Compound	Case	Theory	Remark	Al 2p3/2 binding energy (referenced to the vacuum level of the adsorbate-free surface, calibrated to one measured line) [eV]
amorphous Al2O3 with 7.2 OH groups/nm²	surface Al atom (bonded to 4 O, and to O of the adsorbate; 1.1 Å below the adsorbate-free surface's top heavy atom) beside intact adsorbed Hf(MeCp)2Me(OMe), coverage 0.45 per nm²	PBEsol ΔSCF on r2SCAN+rVV10 geometries	its lab check passed, but had no case like this; one small patch, and a learned potential made the glass; the surface is metastable, as it has a lower form; its calibration, in a metal, may not carry over; a bond of the surface opens	79.22